DFT results

With transition-state theory on r²SCAN+rVV10, we obtain for the etch step (*CH2)(*O)2SiF + HF(g) + HF(g) → (*CH2)(*O)SiF2 + *OH + HF(g) (HF breaking the Si-O back bond, with a second HF as the proton's relay; CH2 in place of one of the site's O neighbours) on (101) surface of α-cristobalite SiO2 with a single-silanol density of 4.9 nm⁻² (cell area 1.63 nm²) (remark: this method missed its lab check on barriers; a higher saddle may lie on the way) a log₁₀ of the surface reaction rate constant k (s⁻¹) from the adsorbed state at 25 °C of -15.5, a log₁₀ of the surface reaction rate constant k (s⁻¹) from the adsorbed state at 250 °C of -3.8 and a log₁₀ of the surface reaction rate constant k (s⁻¹) from the adsorbed state at 600 °C of 2.4. Calculations on the reaction CH3* + H* → CH4(g) (recombinative desorption) at two bonded surface atoms (Si-CH3 and C-H) on otherwise H-covered 4H-SiC(11-20) (1.07 nm² cell) with transition-state theory on HSE06-D3(BJ)//r²SCAN+rVV10 (remark: r2SCAN+rVV10 missed its lab check on barriers) yield a log10 k (k in s⁻¹) at 1100 °C of 1.2, a log10 k (k in s⁻¹) at 1350 °C of 3.2 and a log10 k (k in s⁻¹) at 1600 °C of 4.6. Calculations on the etch step (*Ge)(*GeH)(*Si)Si(OH) + H2O(g) + H2O(g) → (*Ge)(*Si)Si(OH)2 + *GeH2 + H2O(g) (H2O breaking the Si-Ge dimer bond, with a second H2O as the proton's relay) on Si0.5Ge0.5(100) with Si–OH and Ge–H on every dimer, alternating between the two sides of the row (silicon atom with starting bonds of 1.66 Å to oxygen, 2.36 Å to silicon and 2.40 and 2.46 Å to germanium, losing the 2.46 Å bond, 1.22 nm² simulation cell) with transition-state theory on RPBE//r²SCAN+rVV10 (remark: r2SCAN+rVV10 missed its lab check on barriers; a higher saddle may lie on the way; one random arrangement of the alloy) yield a log₁₀ of the surface reaction rate constant k (s⁻¹) from the adsorbed state at 25 °C of -10.6, a log₁₀ of the surface reaction rate constant k (s⁻¹) from the adsorbed state at 250 °C of -1.6 and a log₁₀ of the surface reaction rate constant k (s⁻¹) from the adsorbed state at 600 °C of 3.1. With transition-state theory on HSE06-D3(BJ)//r²SCAN+rVV10 with a ωB97M-V cluster correction, we obtain for the reaction SiCl2(g) + Cl* → SiCl3* (insertion in a surface bond) at a surface Si atom on Cl-terminated Si(111) (1.15 nm² supercell) (remark: not checked against measurements) a log10 k (s⁻¹) for barrier crossing from the adsorbed state, 800 °C of 5.6. Calculations on the reaction O-SiH2I* + H2O → O-SiH2(OH)* + HI (co-reactant's ligand exchange; following O-H* + SiH2I2 → O-SiH2I* + HI; the grafted Si is bonded to one O of the surface) on amorphous InGaZnO4 with 6.9 OH/nm² (1.16 nm² supercell) with transition-state theory on ωB97M-V//r²SCAN+rVV10 (remark: r2SCAN+rVV10 missed its lab check on barriers; a higher saddle may lie on the way; a lower path may exist; one patch of a glass that a learned potential made; the products lie above the transition state) yield a decadic logarithm of the kinetic constant in 1/s for an intermediate crossing the barrier at 400 °C of 6.8. Calculations on the reaction O-H* + MoO2Cl2 → O-MoO2Cl* + HCl (first ligand exchange) on Ge(100)-(2×1) with one OH and one H per dimer, all OH on the same side of the dimer row (1.28 nm² supercell) with transition-state theory on HSE06-D3(BJ)//r²SCAN+rVV10 with a ωB97M-V cluster correction (remark: r2SCAN+rVV10 missed its lab check on barriers) yield a log10 k (s⁻¹) for barrier crossing from the adsorbed state, 100 °C of 4.7, a log10 k (s⁻¹) for barrier crossing from the adsorbed state, 200 °C of 6.4, a log10 k (s⁻¹) for barrier crossing from the adsorbed state, 300 °C of 7.5 and a log10 k (s⁻¹) for barrier crossing from the adsorbed state, 400 °C of 8.3. With transition-state theory on HSE06-D3(BJ)//r²SCAN+rVV10, we obtain for the etch step *NH2 + *NH → *N + NH3(g) (NH3 forming from NH2 and a neighbouring NH; once the site has reacted with 3 HF) on clean (0001)-oriented β-Si3N4 slab (1.50 nm² supercell) (remark: not checked against measurements; the initial surface may have a lower form; the products lie above the transition state; the surface is metastable, as it has a lower form) a log10 k for crossing the barrier at 25 °C (k in s⁻¹) of -1.4, a log10 k for crossing the barrier at 250 °C (k in s⁻¹) of 4.9 and a log10 k for crossing the barrier at 600 °C (k in s⁻¹) of 8.4. Calculations on the reaction O-H* + O-WCl4* → (O)2WCl3* + HCl (later ligand exchange; following O-H* + WCl5 → O-WCl4* + HCl; the grafted W is bonded to one O of the surface) on hydroxyl-covered α-Al2O3(0001) surface bearing 15.3 bridging OH groups nm⁻² (1.37 nm² supercell) with transition-state theory on r²SCAN+rVV10 (remark: this method missed its lab check on barriers) yield a log10 k (k in s⁻¹) at 100 °C of 6.3, a log10 k (k in s⁻¹) at 200 °C of 7.6, a log10 k (k in s⁻¹) at 300 °C of 8.5 and a log10 k (k in s⁻¹) at 400 °C of 9.1. With transition-state theory on rev-vdW-DF2//r²SCAN+rVV10, we obtain for the reaction H* + H* → H2(g) (recombinative desorption) at neighbouring atoms of two dimers in one row (Ge-H and Sn-H) on Ge(001)-(2×1) with no spectator adsorbates around the reaction site (2.56 nm² supercell) (remark: r2SCAN+rVV10 missed its lab check on barriers) a log10 k (k in s⁻¹) at 300 °C of 4.9, a log10 k (k in s⁻¹) at 400 °C of 6.1 and a log10 k (k in s⁻¹) at 500 °C of 7.0. With transition-state theory on HSE06-D3(BJ)//r²SCAN+rVV10, we obtain for the reaction O-H* + MoO2Cl2 → O-MoO2Cl* + HCl (first ligand exchange) on hydroxylated monoclinic-phase HfO2 (001), bridging OH site density 7.6 per nm² (1.06 nm² supercell) (remark: r2SCAN+rVV10 missed its lab check on barriers; a lower path may exist) a log10 k (s⁻¹) for barrier crossing from the adsorbed state, 100 °C of -10.0, a log10 k (s⁻¹) for barrier crossing from the adsorbed state, 200 °C of -4.9, a log10 k (s⁻¹) for barrier crossing from the adsorbed state, 300 °C of -1.6 and a log10 k (s⁻¹) for barrier crossing from the adsorbed state, 400 °C of 0.7. With transition-state theory on r²SCAN+rVV10, we obtain for the ligand transfer F* + Ga(CH3)3 → CH3* + GaF(CH3)2, which hands CH3 to a top Zn atom (originally bonded to 4 F and 1 O) on fluorinated wurtzite ZnO(10-10), with 11.9 F per nm² (1.34 nm² cell) (remark: this method missed its lab check on barriers; a higher saddle may lie on the way; a lower path may exist; the barrier may be largely the molecule's release from another site; the products lie above the transition state; the surface is metastable, as it has a lower form) a log10 k (k in s⁻¹) at 150 °C, starting from the adsorbed state of 9.1, a log10 k (k in s⁻¹) at 250 °C, starting from the adsorbed state of 9.7 and a log10 k (k in s⁻¹) at 350 °C, starting from the adsorbed state of 10.1.